{"compound": "otherwise clean GaAs(001)-β2(2×4)", "system": "reaction AsH2* + H* → AsH* + H2(g) (elimination from an adsorbed fragment; the group's H leaves with the other site's H) at a threefold atom at the trench's edge and the dimer atom that it bears (Ga-AsH2 and As-H), 2.55 nm² cell", "method": "HSE06-D3(BJ)//r2SCAN+rVV10", "remark": "not checked against measurements; the path's product lies well above the lowest", "reverse barrier (from the adsorbed products) [eV]": 0.22}
{"compound": "InP", "space_group": "F-43m", "system": "P vacancy at the coherent twin boundary on (111), a rotation twin, charge +1, relative to its site in the bulk on the polar fault's lower-energy side", "method": "r2SCAN (VASP)", "remark": "not checked against measurements; uncertain by about 0.005 eV from the potential step across the fault", "site energy (1.3 Å from the fault's middle towards the cation face, in hexagonal stacking) [eV]": -0.020, "site energy (2.1 Å from the fault's middle towards the anion face, in cubic stacking) [eV]": 0.001, "site energy (4.7 Å from the fault's middle towards the cation face, in cubic stacking) [eV]": 0.000, "site energy (5.6 Å from the fault's middle towards the anion face, in cubic stacking) [eV]": 0.025}
{"compound": "atomic F adsorbed on 4H-SiC(0001), with one OH on each top Si atom", "system": "coverage 1.02 per nm²", "method": "RPBE-D3//r2SCAN+rVV10", "remark": "not checked against measurements; a self-trapped state could be lower; the gap nearly closes, so it's sensitive to the cell and method; an idealized termination", "adsorption energy (negative if bound) [eV]": -1.79, "adsorption energy (against half a free F2 molecule) [eV]": -0.81}
{"compound": "PF3 adsorbed on Si-terminated NiSi2(111)", "method": "rev-vdW-DF2", "remark": "this method missed its lab check on binding energies", "harmonic free energy of adsorption at 10 Pa (200 °C) [eV]": 0.84, "harmonic free energy of adsorption at 10 Pa (300 °C) [eV]": 1.06, "harmonic free energy of adsorption at 10 Pa (400 °C) [eV]": 1.28}
{"compound": "gaseous Mg(NMe2)2", "system": "name: bis(dimethylamido)magnesium", "method": "binary-encounter-Bethe (BEB) theory on Hartree-Fock orbitals with an ωB97M-V threshold", "remark": "not checked against measurements", "total electron-impact ionization cross section at 8 eV [Å²]": 0.236, "total electron-impact ionization cross section at 10 eV [Å²]": 1.19, "total electron-impact ionization cross section at 12 eV [Å²]": 2.09, "total electron-impact ionization cross section at 15 eV [Å²]": 3.92, "total electron-impact ionization cross section at 20 eV [Å²]": 7.98, "total electron-impact ionization cross section at 30 eV [Å²]": 13.8}
{"compound": "polar orthorhombic (Pca21) Hf0.5Zr0.5O2 with La on 6.25% of the cation sites and Ta on 6.25% of the cation sites", "system": "stress-free, one quasi-random Hf14Zr14La2Ta2O64 cell", "method": "r2SCAN+rVV10", "effective coordination number of La": 6.8, "mean bond length of La [Å]": 2.369, "effective coordination number of Hf": 6.7, "mean bond length of Hf [Å]": 2.134, "effective coordination number of Zr": 6.7, "mean bond length of Zr [Å]": 2.147}
{"compound": "gas-phase ion-pair formation e⁻ + InMe2Cl → InMeCl⁺ + CH3⁻ + e⁻", "method": "B2GP-PLYP-D3(BJ)//ωB97X-D3(BJ)", "remark": "not checked against measurements", "thermochemical threshold energy at 0 K [eV]": 9.56}
{"compound": "breaking of the Y-O bond in a cluster model of Y2O3, YCl2(H2O)-OY(OH)2(H2O), by aqueous H2O2 along a pathway that preserves the latter's O-O bond", "system": "3 further explicit waters, etchant at 1 mol/L, an alternative to the lowest path found, a path on which the metal first binds the new group", "method": "r2SCAN-D4/SMD//B3LYP-D4", "remark": "this method missed its lab check; rough, as a constrained structure stands in for a saddle; the metal has fewer neighbors than in many solids, so may react far more easily than its film; the metal may hold too few waters; ωB97M-V's barriers on metals are below measured ones; forms with a further bridge, which can be much lower, were left out", "Gibbs energy barrier at 25 °C (largest rise from the reactants or any minimum reached first) [kJ/mol]": 41.8}
{"compound": "MoF5* + F* on a-HfO2 (from MoF6, 6.7 OH/nm², one O moved from the surface to Mo on relaxation)", "system": "reaction MoOF5* + H2 → MoHOF4* + HF, 1.19 nm² cell, gas at 10 Pa", "method": "transition-state theory on optB88-vdW//r2SCAN+rVV10", "remark": "not checked against measurements; a higher saddle may lie on the way; an unconfirmed saddle; one patch of a glass that a learned potential made; the precursor's own reaction is doubtful; with estimated vibrations", "log10 of the net rate per site in s⁻¹, ignoring competing reactions (150 °C)": -13.6, "log10 of the net rate per site in s⁻¹, ignoring competing reactions (250 °C)": -10.1, "log10 of the net rate per site in s⁻¹, ignoring competing reactions (350 °C)": -7.7, "log10 of the net rate per site in s⁻¹, ignoring competing reactions (450 °C)": -6.0}
{"compound": "uncovered (111) face of rhodium", "system": "C atom (bonded to 3 H and C) of intact adsorbed EtOH, coverage 1.01 per nm²", "method": "r2SCAN on r2SCAN+rVV10 geometries", "Bader charge of C (ground state) [e]": -0.04, "Bader charge of C (with the core hole, counting its charge) [e]": -1.13, "adsorbate's gain of Bader electrons with the core hole (which overstates the charge transfer)": 0.32}
{"compound": "gaseous NiH(CH2CHCH2)", "method": "PBE0-D3(BJ)//ωB97X-D3(BJ)", "energy of the triplet relative to the singlet [kJ/mol]": 21.4}
{"compound": "AlSb (aluminum antimonide)", "space_group": "F-43m, no. 216", "system": "undissociated 60° dislocation, Burgers vector 1/2⟨110⟩, line along ⟨110⟩, glide plane (111), core structure: glide set, with a 5/7 ring and a single period, dipole array with cores 21 Å apart", "method": "r²SCAN", "remark": "not checked against measurements", "shortest Al-Sb bond (at the Sb core) [Å]": 2.60, "longest Al-Sb bond (at the Sb core) [Å]": 2.84, "Sb-Sb bond length (at the Sb core) [Å]": 2.85}
{"compound": "acid hydrolysis of the Si–O bond in the low-k organosilicate cluster model Si(CH3)2(OH)-OSi(OH)3 by aqueous H3O⁺", "system": "3 further explicit waters, etchant at 1 mol/L, associative path", "method": "LC-ωPBE-D3(BJ)/SMD//B3LYP-D4", "remark": "this method missed its lab check; probably too high, as the hydronium must stay beside the bond", "Gibbs energy barrier at 25 °C (largest rise from the reactants or any minimum reached first) [kJ/mol]": 102.9, "log10 of the Eyring rate per bond in s⁻¹ (25 °C, 1 mol/L of etchant)": -5.2}
{"compound": "second intermediate in the aqueous cleavage of the Si-N bond of Si(NH2)3-NHSiF3 (a cluster model of silicon nitride) by acid hydrolysis with H3O⁺", "system": "3 further explicit waters, etchant at 1 mol/L, associative path; at this point: adduct", "method": "ωB97M-V/SMD//B3LYP-D4", "Si-N Wiberg bond order (bond to the leaving group)": 0.64, "intrinsic atomic orbital charge on the central Si [e]": 1.76, "intrinsic atomic orbital charge on the leaving N [e]": -1.24, "Si-O Wiberg bond order (new bond)": 0.72}
{"compound": "gaseous InMe2(CH2Ph)", "method": "PBE0-D3(BJ)", "shortest In-C distance (centre to ligand) [Å]": 2.159, "longest In-C distance (centre to ligand) [Å]": 2.198, "intrinsic atomic orbital charge on the central In [e]": 1.00, "Bader charge on the central In [e]": 1.23}
{"compound": "bare W(110)", "system": "reaction [C5H7O2]* + MoF6 → F* + [C5H7O2]MoF5* at a full inhibitor layer of acetylacetone (enol) (bound by Hacac → C5H7O2* + ½ H2; 2.7 per nm²), 1.48 nm² cell, gas at 10 Pa", "method": "transition-state theory on rev-vdW-DF2//r2SCAN+rVV10", "remark": "not checked against measurements; each molecule is taken to wait as the bound ion; from a constrained structure, not a true saddle; its electronic state is in doubt; the adsorbed precursor is ionized, so this holds only at about one per cell; the product can fall back, so it assumes a further step that takes 1 s; with estimated vibrations", "log10 of the net rate per site in s⁻¹, ignoring competing reactions (250 °C)": -9.7, "log10 of the net rate per site in s⁻¹, ignoring competing reactions (400 °C)": -10.4, "log10 of the net rate per site in s⁻¹, ignoring competing reactions (550 °C)": -10.8}
{"compound": "wurtzite GaN", "space_group": "P63mc", "system": "Pt on Ga's site", "method": "r2SCAN with HSE06 band edges", "remark": "spin-orbit coupling matters here, and is left out; less sure for a partly filled d or f shell; the host's gap may be too narrow", "transition level above valence band (+2/+1) [eV]": 0.66, "transition level below conduction band (+2/+1) [eV]": 2.55, "transition level above valence band (+1/0) [eV]": 1.15, "transition level below conduction band (+1/0) [eV]": 2.06, "transition level above valence band (0/-1) [eV]": 2.46, "transition level below conduction band (0/-1) [eV]": 0.75}
{"compound": "H segregant at the Σ11 (113)[1-10] STGB in fcc Al", "system": "one solute atom per 0.93 nm²", "method": "PBEsol", "remark": "only its sign in r2SCAN was checked against measurements", "Rice-Wang change in the work of separation per solute atom (negative if embrittling) (solute at its most stable site on either fracture surface) [eV]": -0.50}
{"compound": "perovskite SrTiO3 with 1 Ti replaced by Zr in a supercell of 4 formula units", "system": "(111) film clamped to the lattice of SrRuO3, space group P1, pseudocubic axes a ≤ b ≤ c", "method": "PBEsol", "remark": "not checked against measurements; for one orientation of the dopants", "lattice constant a [Å]": 3.909, "lattice constant b [Å]": 3.920, "lattice constant c [Å]": 3.952, "volume per formula unit [Å³]": 60.53, "mean bond angle at the anions that join octahedra [degrees]": 165.5, "largest deviation of a cell angle from 90° [degrees]": 1.0}
{"compound": "MoI2 on the (110) surface of molybdenum precovered with 6.2 oxygen atoms per nm²", "system": "1.12 nm² cell", "method": "RPBE//rev-vdW-DF2", "remark": "the same calculation in rev-vdW-DF2 missed its lab check on clean surfaces; the layer rearranges into a higher form than its reference, and a lower one may exist", "formation energy (against Mo(s), HI(g) and H2(g)) [eV]": -1.63}
{"compound": "SiFI3 adsorbate on NbSi2(10-12), Si-terminated", "method": "rev-vdW-DF2", "zero-point energy change on adsorption [eV]": 0.01, "net Bader charge on the adsorbate [e]": -0.02, "work function change on adsorption (one adsorbate per 1.53 nm²) [eV]": -0.27, "highest harmonic wavenumber of the adsorbate [cm-1]": 849}
{"compound": "uncovered (0001) face of ruthenium", "system": "surface Ru atom (bonded to 9 Ru, and to Ti of the adsorbate; level with the adsorbate-free surface's top heavy atom) beside the adsorbed product of the step TiCl4 → TiCl3* + Cl*, coverage 0.99 per nm²", "method": "PBEsol ΔSCF on r2SCAN+rVV10 geometries", "remark": "its lab check passed, but had no case like this; the product may have lower forms", "core-level Ru 3d5/2 binding energy (from the Fermi level, calibrated to one measured line) [eV]": 279.60, "core-level Ru 3d5/2 binding-energy shift (relative to the substrate's own line) [eV]": -0.40}
{"compound": "atomic H adsorbed on Al-terminated θ-CuAl2(001) precovered with 4.8 N(CH3)2 per nm²", "system": "1.46 nm² cell", "method": "rev-vdW-DF2", "remark": "the surface itself rearranges; the search may have missed a lower arrangement of the layer", "net Bader charge on the adsorbate [e]": -0.65, "work function change on adsorption [eV]": -0.02, "highest harmonic wavenumber of the adsorbate [cm-1]": 1369}
{"compound": "freestanding Hf0.5Zr0.5O2 membrane with (001) faces and 8 cation layers, derived from the polar oIII polymorph (Pca2_1)", "system": "polar axis c, Hf and Zr in alternate planes, with 1 × (OH⁻ added on the positive face and H⁺ added on the negative face) per 26 Å² cell", "method": "LDA on r2SCAN+rVV10 geometries", "remark": "not checked against measurements", "surface energy (mean of both faces, relative to the crystal and free H2O at 0 K) [J/m2]": 1.30, "energy relative to the bulk monoclinic (P21/c) phase and free H2O at 0 K [meV per cation]": 312.3, "energy of the crystal that it was cut from relative to the bulk monoclinic (P21/c) phase [meV per cation]": 43.9}
{"compound": "gas-phase dissociation Si(OEt) → Si + OEt", "method": "CCSD(T)//ωB97X-D3(BJ)", "remark": "not checked against measurements; a structure keeps a stray imaginary mode", "bond dissociation energy at 0 K [eV]": 4.55}
{"compound": "the gas-phase reaction Hf(NMe2)3(StBu) → Hf(NMe2)3(SH) + Me2C=CH2", "method": "PBE0-D3(BJ)", "remark": "not checked against measurements", "activation enthalpy at 298 K (one step) [kJ/mol]": 206.5, "activation entropy at 298 K and 1 bar (one step) [J/(mol K)]": 23}
{"compound": "aqueous cleavage of the Si-C bond of SiF-CH2 at a corner of the cage Si4(CH2)6, whose other corners bear H (a cluster model of SiC) by HF", "system": "3 further explicit waters, etchant at 1 mol/L, associative path", "method": "r2SCAN-D4/SMD//B3LYP-D4", "remark": "this method missed its lab check; in ωB97M-V/SMD it lies below a neighboring minimum, so is no barrier from that side; a structure keeps a stray imaginary mode", "Gibbs energy of the first transition state relative to the separated reactants (Si-F forms and 2 H transfers, 25 °C) [kJ/mol]": 124.9}
{"compound": "a-Al2O3/a-InGa3Zn2O8 stack", "system": "O atom (bonded to 3 Al at 1.77 to 1.86 Å; 3.3 Å from the defect's centre; 2.4 Å into the amorphous Al2O3 from the interface) at an O vacancy with added 2 H (charge +2; 0.9 Å into the amorphous InGa3Zn2O8 from the interface) in a stack", "method": "r2SCAN ΔSCF on HSE06 geometries", "remark": "atoms' shifts narrowly missed their lab check; one small model of the interface; includes a wider rearrangement of the stack; includes this model's interface dipole", "core-level O 1s binding-energy shift (relative to the mean line inside the amorphous InGa3Zn2O8 without the defect) [eV]": 1.54}
{"compound": "solid Sn(StBu)4", "system": "molecular crystal, space group P-421c, 2 formula units per primitive cell", "method": "rev-vdW-DF2", "remark": "this method missed its lab check on differences between like compounds; this functional's sublimation energies depend on the pseudopotentials", "static sublimation energy (no vibrations) [kJ/mol]": 143.0, "sublimation enthalpy at 298 K [kJ/mol]": 139.5, "energy to separate the crystal into unrelaxed molecules [kJ/mol]": 147.5, "energy change of a free molecule on relaxing from its shape in the crystal [kJ/mol]": -4.5}
{"compound": "HCl* dissociation into Cl* and H* on F-precovered, Si-terminated tetragonal MoSi2(112) (9.7 F/nm²)", "system": "1.24 nm² cell", "method": "optB88-vdW//rev-vdW-DF2", "remark": "the same calculation in rev-vdW-DF2 missed its lab check on clean surfaces' barriers; the surface itself rearranges; may include a further rebuilding of the surface; any barrier to entering the layer is left out", "energy of the transition state relative to the gas-phase reactant [eV]": 0.28}
{"compound": "Pt5AlP", "space_group": "P4/mmm, no. 123", "system": "r2SCAN structure", "method": "LAK + Boltzmann transport with a constant mean free path", "remark": "not checked against measurements", "transverse orbital magnetoresistance Δρ/ρ (averaged over three axes, with field times mean free path at 100 T nm) [%]": 1.5, "transverse orbital magnetoresistance Δρ/ρ (averaged over three axes, with field times mean free path at 1000 T nm) [%]": 46, "longitudinal orbital magnetoresistance Δρ/ρ (averaged over three axes, with field times mean free path at 100 T nm) [%]": 0.39, "longitudinal orbital magnetoresistance Δρ/ρ (averaged over three axes, with field times mean free path at 1000 T nm) [%]": 10}
{"compound": "CoSi (cobalt monosilicide)", "space_group": "P213, no. 198", "system": "freestanding 1.75 nm thick membrane with (100) surface orientation, made, 32 atomic layers, both faces Co/Si-terminated and cut 1.32 Å above the next Co/Si layer, 300 K, current along the more conductive in-plane <100> axis", "method": "RPBE on rescaled r2SCAN geometries", "remark": "not checked against measurements; functionals differ widely on its moments", "ballistic conductance per width (Fermi level shifted by -0.2 eV) [G₀/nm]": 6.05, "ballistic conductance per width (Fermi level shifted by -0.1 eV) [G₀/nm]": 5.61, "ballistic conductance per width (Fermi level shifted by +0.1 eV) [G₀/nm]": 3.79, "ballistic conductance per width (Fermi level shifted by +0.2 eV) [G₀/nm]": 3.41}